C2H6MnO6S in Fddd; r2SCAN+U+rVV10; electron mass (along b): 1.4 m_e; electron mass (along a): 2.9 m_e; electron mass (along c): 4.1 m_e
F8 Mn1 Na6 in Fm-3m; r2SCAN+U; electron density of states mass: 0.36 m_e; effective density of conduction states at 300 K: 5.5e+18 per cm³; distance to the next conduction band of its spin: 4.30 eV; distance to the conduction bottom of the other spin: 0.27 eV; hole mass: 18 m_e; hole density of states mass: 19 m_e
Ba1 Ir1 O3 in P6<sub>3</sub>/mmc; r2SCAN meta-GGA; nearest neighbours (Ir–O): 2.03 Å; nearest neighbours (Ba–O): 2.88 Å
La2PrNdO4Se3 in Amm2; HSE06 hybrid DFT (remark: 4f levels left out); calculated band gap: 2.28 eV
O14 P4 Sn1 V2 in P1; r2SCAN+U; mean Bader charge (Sn): 1.59 e; mean Bader charge (V): 2.08 e; mean Bader charge (P): 3.89 e; mean Bader charge (O): -1.52 e
HfMoN in P4/nmm; r2SCAN meta-GGA; states at Fermi level with spin-orbit coupling: 0.35 per eV per atom
Ag1 Cu2 Ga1 Te4 in I-42m; r2SCAN+rVV10; interband ε2 (3 eV): 3.8; interband ε2 (5 eV): 11
SnRuSe in P21/c; r2SCAN meta-GGA; electrons per atom (filled shells, Sn 5s): 1.5; band centre from the Fermi level (filled shells, Sn 5s): -6.81 eV; electrons per atom (filled shells, Sn 5p): 2.3; band centre from the Fermi level (filled shells, Sn 5p): -2.73 eV; electrons per atom (filled shells, Ru 4d): 7.3; band centre from the Fermi level (filled shells, Ru 4d): -2.15 eV
Sb2 Se6 Sm1 Tl3 in C2/m; r2SCAN+rVV10; field gradient Vzz (Sb): -1.96 ×10²¹ V/m²; field gradient's asymmetry (Sb): 0.20; quadrupole coupling size (Sb): 25.8 MHz; highest NQR line (Sb): 7.67 MHz
Cu2 Fe2 O5 Se2 Sr3 in I4/mmm; r2SCAN meta-GGA; net moment: 0.00 μB per atom
Mg2 Na3 Np1 Se6 in C2/m; r2SCAN meta-GGA; electron density of states mass: 6.2 m_e; effective density of conduction states at 300 K: 3.8e+20 per cm³; distance to the next conduction band of its spin: 0.00 eV; hole mass: 5.9 m_e; hole density of states mass: 6.7 m_e; effective density of valence states at 300 K: 4.4e+20 per cm³
Cr5 Fe1 in Cmmm; r2SCAN meta-GGA (remark: metallic, and in good metals electrons carry most of the heat); bulk over shear modulus: 1.01; longitudinal sound speed: 6.26 km/s; transverse sound speed: 4.08 km/s; mean sound speed: 4.48 km/s; Debye temperature: 574 K; minimum lattice thermal conductivity: 1.5 W/(m K)